Computed values

Formula  Symmetry  Functional  Superconducting transition temperature for μ* = 0.10 [K]  Superconducting transition temperature for μ* = 0.16 [K]
In3SbTe2  Immm  r²SCAN  0.69  0.13
tetragonal Ta<sub>2</sub>CrB<sub>2</sub>  P4/mbm, No. 127  r²SCAN  0.00  0.00
zirconium tin carbide MAX phase  -  PBEsol + spin-orbit coupling  1.7  0.39
hexagonal Hf<sub>4</sub>Al<sub>3</sub>  P6/mmm, No. 191  PBEsol + spin-orbit coupling  0.00  0.00
cubic Ti<sub>2</sub>Rh<sub>6</sub>B  Fm-3m, No. 225  r²SCAN  0.15  0.00
ScNi2Al  Fm-3m  r²SCAN  0.00  0.00
tetragonal Pt<sub>2</sub>RhSn  P4/mmm, No. 123  r²SCAN  0.58  0.00
LaZn3Ge  Cmcm  r²SCAN  0.38  0.00
rhombohedral Zr<sub>2</sub>B  R-3m, No. 166  r²SCAN  2.5  0.91
tetragonal LaMg<sub>4</sub>Ga<sub>3</sub>  P4/mmm, No. 123  r²SCAN  0.00  0.00
Sn2Se3  P-3m1  PBEsol + spin-orbit coupling  3.7  1.9
tetragonal Ba<sub>2</sub>Sb  I4/mmm, No. 139  r²SCAN  0.16  0.00
hexagonal La<sub>7</sub>Pd<sub>3</sub>  P6<sub>3</sub>mc, No. 186  r²SCAN  3.8  2.3
tetragonal V<sub>7</sub>Si  I4/mmm, No. 139  r²SCAN  24  18
orthorhombic SrSi<sub>6</sub>  Cmcm, No. 63  r²SCAN  1.8  0.47
LaIr2Si2  P4/nmm  r²SCAN  3.5  1.6